Simulation summary

Formula, Space group, Case, Functional, Remark, Result
monoclinic Ti₅O, C2/c, "neutral interstitial N, supercell size: 36 atoms", DFT (r2SCAN), -, density of electronic states g(E) within roughly 0.4 eV on either side of the Fermi level 0.723 states/eV per atom
tetragonal GaV₄Ge, P4/mmm, -, HISS, -, theoretical bandgap energy 0.00 eV
orthorhombic LaPSe, Pnma, "(010) surface plane, 11.6-Å-thick slab", DFT (r2SCAN), -, work function 4.24 eV
cubic NiSrSi, P2₁3, "(001) surface plane, 9.4-Å-thick slab", DFT-PBEsol, -, density of electronic states g(E) within roughly 0.2 eV on either side of the Fermi level 0.641 states/eV per atom
rhombohedral Ni₂MoSi₃, R3m, -, BEEF-vdW, -, density of electronic states g(E) within roughly 0.4 eV on either side of the Fermi level 0.475 states/eV per atom
monoclinic Al₅Cu₃Ir₂, C2/m, "neutral Al-on-Ir antisite, supercell size: 30 atoms", r²SCAN+D3(BJ), -, density of electronic states g(E) within roughly 0.4 eV on either side of the Fermi level 0.254 states/eV per atom
rhombohedral AlCuAg₂Sc₄, R-3m, "(11-20) surface plane, 7.1-Å-thick slab", DFT (r2SCAN), -, density of electronic states g(E) within roughly 0.2 eV on either side of the Fermi level 0.869 states/eV per atom
NiAl2, Immm, -, DFT (r2SCAN), -, theoretical bandgap energy 0.00 eV
tetragonal Ga₃PtBa, I4mm, "neutral Ga-on-Pt antisite, 25-atom simulation cell, with respect to the elemental phases", DFT-PBEsol, -, E_f 0.83 eV
monoclinic Sn₂Te₅, C2/m, "(010) surface plane, 8.6-Å-thick slab", hybrid DFT (HSE06), -, E_vac − E_VBM 5.03 eV
orthorhombic ZnBaO₂, Pna2₁, "(100) surface plane, 15.8-Å-thick slab", HISS, -, theoretical minimum direct band gap 3.536 eV
Ba2Mg6In, C2/m, "(100) surface, 21.2 Å film", r²SCAN+D3(BJ), doubtful, density of electronic states g(E) within roughly 0.2 eV on either side of the Fermi level 0.575 states/eV per atom
orthorhombic Ni₂LaGeN, Cmcm, "(100) surface plane, 7.3-Å-thick slab", SG4, -, density of electronic states g(E) within roughly 0.2 eV on either side of the Fermi level 0.662 states/eV per atom
CaCu7O12, Im-3, "neutral O vacancy, 40-atom cell", DFT-PBEsol, -, density of electronic states g(E) within roughly 0.4 eV on either side of the Fermi level 0.545 states/eV per atom
tetragonal CuCo₂Ti₂, P4/mbm, "(100) surface plane, 10.0-Å-thick slab", DFT (r2SCAN), -, surface energy σ 2.37 J m⁻²
monoclinic W₅Si₃, C2/c, "Hf atom occupying a W lattice site (15-fold site), on 1 of 20 sublattice sites", HISS, -, density of electronic states g(E) within roughly 0.4 eV on either side of the Fermi level 0.349 states/eV per atom
Co4PtNi4, I4/mmm, "(110) surface, 21.2 Å film", DFT-PBEsol, -, surface energy σ 3.00 J m⁻²
tetragonal CuZrSc₄, P4/mmm, "Pt atom occupying a Cu lattice site, on 1 of 4 sublattice sites", DFT-PBEsol, -, density of electronic states g(E) within roughly 0.4 eV on either side of the Fermi level 1.336 states/eV per atom
monoclinic Cr₂MnAg₂S₆, C2/m, -, TASK, -, net magnetization 0.82 Bohr magnetons per atom
chalcopyrite MgSiP₂, -, "Zr atom occupying a Mg lattice site, on 1 of 10 sublattice sites", DFT (r2SCAN), -, substitutional energy 1.38 eV
monoclinic PbGe₄Se₂Te₃, Cm, -, DFT-PBEsol, -, volume 25.6 Å³ per atom
GaNi₂La, -, "film with its surfaces parallel to the (10-10) planes, ca. 11 Å thick, in the ordered crystal's own setting, outermost La sites occupied by Ce", DFT-PBEsol, -, density of electronic states g(E) within roughly 0.2 eV on either side of the Fermi level 0.981 states/eV per atom; spin polarization near the Fermi level 16.34 %; maximum local spin moment 0.169 Bohr magnetons
Mn2CoB2, Cmmm, -, DFT-PBEsol, -, density of electronic states g(E) within roughly 0.4 eV on either side of the Fermi level 0.792 states/eV per atom; spin polarization near the Fermi level -0.12 %; isotropic shear modulus μ (Hill approximation) 155.6 GPa; E_VRH 382.0 GPa; maximum local spin moment 1.732 Bohr magnetons; polycrystalline Poisson's ratio ν (Hill average) 0.228
Ra2CaWO6, Fm-3m, -, DFT (r2SCAN), -, enthalpy of formation -3.04 eV per atom
cubic In₄Au₃, I-43d, "Ag atom occupying an Au lattice site, on 1 of 12 sublattice sites", HISS, doubtful, density of electronic states g(E) within roughly 0.4 eV on either side of the Fermi level 0.233 states/eV per atom
monoclinic CrHfS₂Te₂, P2/m, "freestanding sheet, thickness 1 layer", rev-vdW-DF2, -, density of electronic states g(E) within roughly 0.2 eV on either side of the Fermi level 0.391 states/eV per atom; spin polarization near the Fermi level 55.41 %; maximum local spin moment 2.585 Bohr magnetons
AuCuIn2Sn4, P3m1, -, hybrid DFT (HSE06), -, density of electronic states g(E) within roughly 0.4 eV on either side of the Fermi level 0.416 states/eV per atom
monoclinic BiSb₃S₂Se₂Te₂, Pm, -, r²SCAN+D3(BJ), -, enthalpy of formation -0.28 eV per atom
monoclinic ScY₄Se₇, Cm, "neutral missing Y atom (site 1 of 4), supercell size: 36 atoms", DFT-PBEsol, -, density of electronic states g(E) within roughly 0.4 eV on either side of the Fermi level 0.075 states/eV per atom
tetragonal Au₃PdZr₂, P4mm, -, DFT (r2SCAN), -, density of electronic states g(E) within roughly 0.4 eV on either side of the Fermi level 0.381 states/eV per atom
tetragonal ZrScSi, P4/nmm, "(100) surface plane, 16.0-Å-thick slab", DFT (r2SCAN), -, density of electronic states g(E) within roughly 0.2 eV on either side of the Fermi level 0.813 states/eV per atom
fergusonite VYO₄, -, "Ta atom occupying an Y lattice site, on 1 of 4 sublattice sites", DFT (r2SCAN), -, substitutional energy 3.73 eV